DFT results

Pt2BP7F24 (01-12) [R3m, #160]; r2SCAN+rVV10; surface energy σ 0.10 J m⁻²
Ba13Au14Bi14 (10-11) [P-3, #147]; r²SCAN; surface energy σ 0.51 J m⁻²
NaInO2 (10-14) [R-3m, #166]; r²SCAN; surface energy σ 0.79 J m⁻²
Sr3V2O8 [R-3m], (11-20) surface; r²SCAN; surface energy σ 0.79 J m⁻²
Mg5InAl9Te20 (121) [I-4, #82]; r2SCAN+rVV10; surface energy σ 0.50 J m⁻²
Hf5Ta2C6O2 [R-3m], (0001) surface; r²SCAN; surface energy σ 0.11 J m⁻²
Ni3GaSi5 [Imm2], (100) surface, no spin; r²SCAN; surface energy σ 1.39 J m⁻²
In2SiTe (211) [I-42d, #122]; r2SCAN+rVV10; surface energy σ 0.67 J m⁻²
Li8Th3ZrTe12 (20-1) [C2, #5]; r²SCAN; surface energy σ 0.50 J m⁻²
Ra9Sn4O17 [I-4], (210) surface; r²SCAN (remark: perhaps lowered by a distortion); surface energy σ 0.90 J m⁻²
NaSr23MnW7N32 (011) [Cm, #8], no spin; r²SCAN; surface energy σ 0.63 J m⁻²
Ta6CN2 (2-1-12) [P-31m, #162]; PBEsol; surface energy σ 3.28 J m⁻²
CuAlGe2N4 (210) [Pc, #7]; r²SCAN (remark: may be polar); surface energy σ 1.89 J m⁻²
LaCu4P3 (102) [P4/nmm, #129]; r²SCAN; surface energy σ 0.84 J m⁻²
Fe2GeAs [P21/c], (001) surface; r²SCAN; surface energy σ 1.21 J m⁻²
Ni2Mn2Th5N9 [I4/mmm], (114) surface; r2SCAN+rVV10; surface energy σ 1.68 J m⁻²
UHf3C4 [Cmmm], (021) surface; PBEsol; surface energy σ 1.75 J m⁻²
Ni5PtZn2 (101) [I4/mmm, #139]; r²SCAN; surface energy σ 1.72 J m⁻²
Li3Al5Te8 [P1], (1-10) surface; r2SCAN+rVV10; surface energy σ 0.42 J m⁻²
V2Re (116) [I4/mmm, #139]; r²SCAN; surface energy σ 3.60 J m⁻²
Al2AsP (112) [P-4m2, #115]; r²SCAN; surface energy σ 0.94 J m⁻²
NaSn2O3(OH)3 (100) [Cm, #8]; r2SCAN+rVV10; surface energy σ 1.01 J m⁻²
Na3GaO3 [P21/c], (11-1) surface; r²SCAN; surface energy σ 0.59 J m⁻²
Zn8Ga4TaSb3N16 [P1], (1-10) surface; r²SCAN (remark: may be polar); surface energy σ 1.48 J m⁻²